[optB86b-vdW on r2SCAN geometries] PtAl2 (space group Fm-3m, cubic), manganese diffusion by exchange with a vacancy, Al sublattice, paired with V_Al, rich limits at the elemental references or the onset of spontaneous vacancy formation, other compounds not considered (remark: the same calculation in r2SCAN missed its lab check; diffusion in real samples may be far faster): diffusion activation energy at the equilibrium vacancy concentration under Pt-rich conditions = 1.91 eV, diffusion activation energy at the equilibrium vacancy concentration under Al-rich conditions = 3.23 eV
[PBEsol on r2SCAN geometries] TiN (space group Fm-3m), Cd migration by the vacancy mechanism, on Ti's site, paired with a vacancy of Ti, rich limits set by the pure elements or spontaneous vacancies, ignoring other compounds (remark: the same calculation in r2SCAN missed its lab check; diffusion in real samples may be far faster): diffusion activation energy at the equilibrium vacancy concentration under Ti-rich conditions = 6.17 eV, diffusion activation energy at the equilibrium vacancy concentration under N-rich conditions = 3.64 eV
[PBEsol on r2SCAN geometries] MoP (space group P-6m2), Hf migration by the vacancy mechanism, on Mo's site, paired with a vacancy of Mo, rich limits set by the pure elements or spontaneous vacancies, ignoring other compounds (remark: the same calculation in r2SCAN missed its lab check; a structure wasn't relaxed in its final electronic state; a saddle isn't fully relaxed; diffusion in real samples may be far faster): diffusion activation energy at the equilibrium vacancy concentration under Mo-rich conditions = 6.53 eV, diffusion activation energy at the equilibrium vacancy concentration under P-rich conditions = 5.01 eV
[optB86b-vdW on r2SCAN geometries] RuSi (space group Pm-3m, cubic), nickel diffusion by exchange with a vacancy, Ru sublattice, paired with V_Ru, rich limits at the elemental references or the onset of spontaneous vacancy formation, other compounds not considered (remark: the same calculation in r2SCAN missed its lab check; an upper bound; diffusion in real samples may be far faster): diffusion activation energy at the equilibrium vacancy concentration under Ru-rich conditions = 4.49 eV, diffusion activation energy at the equilibrium vacancy concentration under Si-rich conditions = 3.89 eV
[optB86b-vdW on r2SCAN geometries] TiB2 (space group P6/mmm, hexagonal), niobium diffusion by exchange with a vacancy, Ti sublattice, paired with V_Ti, rich limits at the elemental references or the onset of spontaneous vacancy formation, other compounds not considered (remark: the same calculation in r2SCAN missed its lab check; may not be converged with the cell's size; diffusion in real samples may be far faster): diffusion activation energy at the equilibrium vacancy concentration under Ti-rich conditions = 12.22 eV, diffusion activation energy at the equilibrium vacancy concentration under B-rich conditions = 8.93 eV
[optB86b-vdW on r2SCAN geometries] Ti5Si3 (space group P63/mcm, hexagonal), germanium diffusion by exchange with a vacancy, Ge_Ti + V_Ti start, lowest-energy pair with Ge on the Si site, rich limits from the elemental phases or spontaneous vacancy formation, competing phases ignored (remark: the same calculation in r2SCAN missed its lab check; an upper bound; diffusion in real samples may be far faster): diffusion activation energy at the equilibrium vacancy concentration under Ti-rich conditions = 4.85 eV, diffusion activation energy at the equilibrium vacancy concentration under Si-rich conditions = 3.61 eV
[r2SCAN meta-GGA] MoC (space group P-6m2, hexagonal), germanium diffusion by exchange with a vacancy, Mo sublattice, paired with V_Mo, rich limits at the elemental references or the onset of spontaneous vacancy formation, other compounds not considered (remark: this method missed its lab check; diffusion in real samples may be far faster): diffusion activation energy at the equilibrium vacancy concentration under Mo-rich conditions = 7.97 eV, diffusion activation energy at the equilibrium vacancy concentration under C-rich conditions = 7.55 eV
[PBEsol on r2SCAN geometries] TiSi2 (space group Cmcm, orthorhombic), tin diffusion by exchange with a vacancy, replacing silicon, paired with a silicon vacancy, axes a < c < b, rich limits from the pure elements or spontaneous vacancy formation, competing compounds not considered (remark: the same calculation in r2SCAN missed its lab check; diffusion in real samples may be far faster): diffusion activation energy at the equilibrium vacancy concentration under Ti-rich conditions = 0.54 eV, diffusion activation energy at the equilibrium vacancy concentration under Si-rich conditions = 1.55 eV
[r2SCAN meta-GGA] Ni2Al3 (space group P-3m1), Ga migration by the vacancy mechanism, on Ni's site, paired with a vacancy of Ni, rich limits set by the pure elements or spontaneous vacancies, ignoring other compounds (remark: this method missed its lab check; the whole cell distorts, so it may depend on the cell's size; an upper bound; diffusion in real samples may be far faster): diffusion activation energy at the equilibrium vacancy concentration under Ni-rich conditions = 4.87 eV, diffusion activation energy at the equilibrium vacancy concentration under Al-rich conditions = 3.28 eV
[optB86b-vdW on r2SCAN geometries] Pd2Si (space group P-62m), In migration by the vacancy mechanism, on Pd's site, paired with a vacancy of Pd, rich limits set by the pure elements or spontaneous vacancies, ignoring other compounds (remark: the same calculation in r2SCAN missed its lab check; diffusion in real samples may be far faster): diffusion activation energy at the equilibrium vacancy concentration under Pd-rich conditions = 2.68 eV, diffusion activation energy at the equilibrium vacancy concentration under Si-rich conditions = 1.67 eV
[r2SCAN meta-GGA] Ti3SiC2 (space group P63/mmc), Mg migration by the vacancy mechanism, on Si's site, paired with a vacancy of Si (remark: this method missed its lab check; diffusion in real samples may be far faster): activation energy of diffusion with equilibrium vacancies, referenced to bulk Si = 3.27 eV
[PBEsol on r2SCAN geometries] RuTi (space group Pm-3m, cubic), zinc diffusion by exchange with a vacancy, Ru sublattice, paired with V_Ru, rich limits at the elemental references or the onset of spontaneous vacancy formation, other compounds not considered (remark: the same calculation in r2SCAN missed its lab check; an upper bound; diffusion in real samples may be far faster): diffusion activation energy at the equilibrium vacancy concentration under Ru-rich conditions = 6.75 eV, diffusion activation energy at the equilibrium vacancy concentration under Ti-rich conditions = 5.24 eV
[optB86b-vdW on r2SCAN geometries] TaC (space group Fm-3m, cubic), osmium diffusion by exchange with a vacancy, Ta sublattice, paired with V_Ta, rich limits at the elemental references or the onset of spontaneous vacancy formation, other compounds not considered (remark: the same calculation in r2SCAN missed its lab check; diffusion in real samples may be far faster): diffusion activation energy at the equilibrium vacancy concentration under Ta-rich conditions = 7.57 eV, diffusion activation energy at the equilibrium vacancy concentration under C-rich conditions = 6.98 eV
[optB86b-vdW on r2SCAN geometries] AuAl2 (space group Fm-3m, cubic), chromium diffusion by exchange with a vacancy, Al sublattice, paired with V_Al, rich limits at the elemental references or the onset of spontaneous vacancy formation, other compounds not considered (remark: the same calculation in r2SCAN missed its lab check; diffusion in real samples may be far faster): diffusion activation energy at the equilibrium vacancy concentration under Au-rich conditions = 2.07 eV, diffusion activation energy at the equilibrium vacancy concentration under Al-rich conditions = 2.73 eV
[optB86b-vdW on r2SCAN geometries] NiSi (space group Pnma, orthorhombic), platinum diffusion by exchange with a vacancy, Pt on an Si site next to an Si vacancy, the lowest-energy complex having Pt shifted to Ni's site, axis order b < a < c, μ limits set by elemental references or spontaneous vacancies, other phases excluded (remark: the same calculation in r2SCAN missed its lab check; may not be converged with the cell's size; diffusion in real samples may be far faster): diffusion activation energy at the equilibrium vacancy concentration under Ni-rich conditions = 1.84 eV, diffusion activation energy at the equilibrium vacancy concentration under Si-rich conditions = 2.82 eV
[optB86b-vdW on r2SCAN geometries] ZrN (space group Fm-3m), Mg migration by the vacancy mechanism, on Zr's site, paired with a vacancy of Zr, rich limits set by the pure elements or spontaneous vacancies, ignoring other compounds (remark: the same calculation in r2SCAN missed its lab check; diffusion in real samples may be far faster): diffusion activation energy at the equilibrium vacancy concentration under Zr-rich conditions = 6.95 eV, diffusion activation energy at the equilibrium vacancy concentration under N-rich conditions = 4.13 eV
[RPBE on r2SCAN geometries] Ta2AlC (space group P63/mmc, hexagonal), niobium diffusion by exchange with a vacancy, on the Al sublattice, in a pair with one Al vacancy (remark: the same calculation in r2SCAN missed its lab check; diffusion in real samples may be far faster): activation energy of diffusion with equilibrium vacancies, referenced to bulk Al = 3.98 eV
[r2SCAN meta-GGA] Ti2N (space group P42/mnm, tetragonal), chromium diffusion by exchange with a vacancy, Ti sublattice, paired with V_Ti, rich limits at the elemental references or the onset of spontaneous vacancy formation, other compounds not considered (remark: this method missed its lab check; diffusion in real samples may be far faster): diffusion activation energy at the equilibrium vacancy concentration under Ti-rich conditions = 5.94 eV, diffusion activation energy at the equilibrium vacancy concentration under N-rich conditions = 3.74 eV
[PBEsol on r2SCAN geometries] Ni3Si (space group Pm-3m, cubic), gallium diffusion by exchange with a vacancy, Ni sublattice, paired with V_Ni, rich limits at the elemental references or the onset of spontaneous vacancy formation, other compounds not considered (remark: the same calculation in r2SCAN missed its lab check; an upper bound; diffusion in real samples may be far faster): diffusion activation energy at the equilibrium vacancy concentration under Ni-rich conditions = 2.57 eV, diffusion activation energy at the equilibrium vacancy concentration under Si-rich conditions = 1.87 eV
[optB86b-vdW on r2SCAN geometries] W (space group Pm-3n, cubic), nickel diffusion by exchange with a vacancy, on the W sublattice, in a pair with one W vacancy (remark: the same calculation in r2SCAN missed its lab check on differences between solutes): Ea for diffusion, equilibrium cv = 6.28 eV, Q at fixed vacancy concentration = 2.67 eV
[PBEsol on r2SCAN geometries] OsAl (space group Pm-3m, cubic), cobalt diffusion by exchange with a vacancy, Al sublattice, paired with V_Al, rich limits at the elemental references or the onset of spontaneous vacancy formation, other compounds not considered (remark: the same calculation in r2SCAN missed its lab check; an upper bound; diffusion in real samples may be far faster): diffusion activation energy at the equilibrium vacancy concentration under Os-rich conditions = 6.04 eV, diffusion activation energy at the equilibrium vacancy concentration under Al-rich conditions = 6.75 eV
[r2SCAN meta-GGA] Al (space group Fm-3m), Ir migration by the vacancy mechanism, on Al's site, paired with a vacancy of Al (remark: this method missed its lab check on differences between solutes): Ea for diffusion, equilibrium cv = 2.45 eV, Q at fixed vacancy concentration = 1.71 eV
[RPBE on r2SCAN geometries] Ti2AlN (space group P63/mmc), La migration by the vacancy mechanism, on Al's site, paired with a vacancy of Al (remark: the same calculation in r2SCAN missed its lab check; diffusion in real samples may be far faster): activation energy of diffusion with equilibrium vacancies, referenced to bulk Al = 3.03 eV
[PBEsol on r2SCAN geometries] Nb2N (space group P-31m, trigonal), indium diffusion by exchange with a vacancy, Nb sublattice, paired with V_Nb, rich limits at the elemental references or the onset of spontaneous vacancy formation, other compounds not considered (remark: the same calculation in r2SCAN missed its lab check; diffusion in real samples may be far faster): diffusion activation energy at the equilibrium vacancy concentration under Nb-rich conditions = 6.20 eV, diffusion activation energy at the equilibrium vacancy concentration under N-rich conditions = 4.59 eV
[PBEsol on r2SCAN geometries] V2N (space group P-31m, trigonal), rhenium diffusion by exchange with a vacancy, substitutional on the V site, paired with a V vacancy, chemical potentials limited by the elemental phases or spontaneous vacancy formation, competing compounds neglected (remark: the same calculation in r2SCAN missed its lab check; diffusion in real samples may be far faster): diffusion activation energy at the equilibrium vacancy concentration under V-rich conditions = 6.04 eV, diffusion activation energy at the equilibrium vacancy concentration under N-rich conditions = 4.35 eV
[r2SCAN meta-GGA] CoSi2 (space group Fm-3m), Os migration by the vacancy mechanism, on Co's site, paired with a vacancy of Co, rich limits set by the pure elements or spontaneous vacancies, ignoring other compounds (remark: this method missed its lab check; an upper bound; diffusion in real samples may be far faster): diffusion activation energy at the equilibrium vacancy concentration under Co-rich conditions = 4.15 eV, diffusion activation energy at the equilibrium vacancy concentration under Si-rich conditions = 2.92 eV
[r2SCAN meta-GGA] TaN (space group P-6m2, hexagonal), sodium diffusion by exchange with a vacancy, Ta sublattice, paired with V_Ta, rich limits at the elemental references or the onset of spontaneous vacancy formation, other compounds not considered (remark: this method missed its lab check; a structure wasn't relaxed in its final electronic state; diffusion in real samples may be far faster): diffusion activation energy at the equilibrium vacancy concentration under Ta-rich conditions = 6.02 eV, diffusion activation energy at the equilibrium vacancy concentration under N-rich conditions = 3.37 eV
[PBEsol on r2SCAN geometries] Nb4N3 (space group I4/mmm, tetragonal), silicon diffusion by exchange with a vacancy, Nb sublattice, paired with V_Nb, rich limits at the elemental references or the onset of spontaneous vacancy formation, other compounds not considered (remark: the same calculation in r2SCAN missed its lab check; diffusion in real samples may be far faster): diffusion activation energy at the equilibrium vacancy concentration under Nb-rich conditions = 5.57 eV, diffusion activation energy at the equilibrium vacancy concentration under N-rich conditions = 3.54 eV
[RPBE on r2SCAN geometries] IrSi (space group Pnma, orthorhombic), vacancy-mediated iridium self-diffusion, self-diffusion, b the shortest and c the longest axis, chemical-potential range limited by precipitation of the pure elements or by vacancies forming spontaneously, without other compounds as competing phases (remark: the same calculation in r2SCAN missed its lab check; an upper bound; diffusion in real samples may be far faster): diffusion activation energy at the equilibrium vacancy concentration under Ir-rich conditions = 4.30 eV, diffusion activation energy at the equilibrium vacancy concentration under Si-rich conditions = 2.97 eV
[RPBE on r2SCAN geometries] Mo2C (space group Pbcn, orthorhombic), iron diffusion by exchange with a vacancy, replacing molybdenum, paired with a molybdenum vacancy, axes a < c < b, rich limits from the pure elements or spontaneous vacancy formation, competing compounds not considered (remark: the same calculation in r2SCAN missed its lab check; diffusion in real samples may be far faster): diffusion activation energy at the equilibrium vacancy concentration under Mo-rich conditions = 4.86 eV, diffusion activation energy at the equilibrium vacancy concentration under C-rich conditions = 4.58 eV
[RPBE on r2SCAN geometries] NiSi2 (space group Fm-3m, cubic), ruthenium diffusion by exchange with a vacancy, Ni sublattice, paired with V_Ni, rich limits at the elemental references or the onset of spontaneous vacancy formation, other compounds not considered (remark: the same calculation in r2SCAN missed its lab check; an upper bound; diffusion in real samples may be far faster): diffusion activation energy at the equilibrium vacancy concentration under Ni-rich conditions = 5.73 eV, diffusion activation energy at the equilibrium vacancy concentration under Si-rich conditions = 4.79 eV
[optB86b-vdW on r2SCAN geometries] Re (space group P63/mmc, hexagonal), cadmium diffusion by exchange with a vacancy, on the Re sublattice, in a pair with one Re vacancy (remark: the same calculation in r2SCAN missed its lab check on differences between solutes): Ea for diffusion, equilibrium cv = 4.77 eV, Q at fixed vacancy concentration = 1.43 eV